C7H5IO2 (P21), at a pressure of 3 GPa / HSE06+D3(BJ) / calculated bandgap 2.69 eV
C18H8N4O2 (C2/m) / r2SCAN / calculated bandgap 1.75 eV
Ru6Pd5Ni (Immm) / r2SCAN / calculated bandgap 0.00 eV
Cd5S2Se2Te (P1), Cm order with 47% unlike pairs / HSEsol / calculated bandgap 0.00 eV
F (Pbca) / B1WC / calculated bandgap 5.06 eV
TaFeBa2O6 (Fm-3m), ordered P4/mmm structure with 100% unlike-atom pairs / r2SCAN (remark: not the ground state) / calculated bandgap 1.13 eV
In4SiS4 (Cc) / GW (G0W0@PBEsol) / calculated bandgap 0.86 eV
PbSnCd2P3As (P1) / HSE06 / calculated bandgap 0.39 eV
Ag5SbTe4 (C2/m) / HSE06 / calculated bandgap 0.00 eV
Ga2ZnAg2S5 (Cm) / HSE06 / calculated bandgap 1.69 eV
GaFeU (P-62m), uniaxially strained by +1.6% along [0001] / r2SCAN (remark: doubtful) / calculated bandgap 0.00 eV
MoAs2 (C2/m), (010)-plane biaxial strain: -2% / HSE06 / calculated bandgap 0.00 eV [experiment: unstrained MoAs2 (C2/m): band gap = 0 eV (a metal, no gap)]